First-principles data

ωB97X-D3(BJ) run on the product complex of the gas-phase ligand exchange Pt(CH3)2(cod) + BCl3 → Pt(CH3)(cod)Cl + BCl2CH3, singlet; cod: 1,5-cyclooctadiene finished: B–C distance (bond formed in the reaction) = 1.55 Å, Mayer bond index of the B-C bond that the reaction creates = 1.27
ωB97X-D3(BJ) run on product complex of the gas-phase ligand exchange Ru(CH2CHCH2)2(cod) + BH3 → RuH(CH2CHCH2)(cod) + BH2CH2CHCH2, singlet; cod: 1,5-cyclooctadiene finished: B–C distance (bond formed in the reaction) = 1.60 Å, Mayer bond index of the B-C bond that the reaction creates = 1.04
ωB97X-D3(BJ) run on the gas-phase protolysis B(CH3)2(OCH3) + CH3OH → B(CH3)(OCH3)2 + CH4 finished: d(B-C) for the reacting bond of reactant 1 = 1.58 Å, B-C Mayer BO (reacting bond, reactant 1) = 1.18, q(B) (Hirshfeld, reactant 1) = 0.22 e, reacting H-O bond distance in reactant 2 = 0.96 Å, H–O Mayer bond order in the second reactant (reacting bond) = 0.98